First-principles data

[DFT (r2SCAN)] single Sc impurity in hydrogenated a-SiC with 42% H, total cell charge 0, mean over cells of the lowest-energy site (remark: this method missed its lab check; the glass is a bond-switching model; charge or spin leaves the guest in some cells): distance from Sc to its nearest atom = 2.03 Å